Simulation summary

Compound & Theory & Remark & Standard deviation across sites next to voids of the minimum single-jump diffusion barrier of O₂ (q = 0) [eV] \\
\hline
O₂ molecule at an interstitial site in amorphous InGaZnO with an In:Ga:Zn ratio of 1:1:2 & HISS & a learned potential made the glass; not checked against measurements; it may sooner change its charge at most sites; a lower hop is often missed; one hop doesn't show how mobile it is; the sites that gave a value needn't be typical & 0.52 \\